When rhombohedral MgPdF$_{6}$ (space group #148) is calculated with r2SCAN meta-GGA, the calculated electronic band gap is 2.4 eV.

We ran r²SCAN+U on monoclinic Rb$_{3}$Cu$_{5}$O$_{4}$ (space group #14) and found that its cell volume per atom is 21 Å³/atom.

When the (100) surface plane of orthorhombic Si$_{2}$ON$_{2}$ (space group #36) is calculated with r²SCAN+rVV10, the surface energy per unit area is 2.9 J m-2.

We ran r2SCAN meta-GGA on NiSi2 (space group Fm-3m) and found that its bulk resistivity at room temperature is 12 uOhm cm. Measurements on it find a resistivity of 50 μΩ cm.

When K2Na2InAl3Bi4Sb12 (space group Pm) (temperature: 300) is calculated with derived from AMSET without the carriers' screening of phonons (r²SCAN's bands fitted to HSE06's, with spin-orbit coupling), and from the phonons' Boltzmann equation (r²SCAN+rVV10), the ZT_max (n-type, T = 600 K, κ$_{ph}$ scaled from 300 K) is 1.69.

We ran isotropic Eliashberg theory in r²SCAN on trigonal Ir$_{3}$Si$_{2}$ (space group #164) and found that its superconducting T$_{c}$ within the isotropic approximation to Eliashberg theory is 0.0 K.

We ran r²SCAN+D4 on orthorhombic CdSb$_{2}$Se$_{2}$S$_{2}$ (space group #62) and found that its cell volume per atom is 26 Å³/atom.

We ran r²SCAN+rVV10 on the (001) surface plane of tetragonal K$_{2}$ZnMo$_{2}$O$_{8}$ (space group #81) and found that its surface energy per unit area is 0.2 J m-2.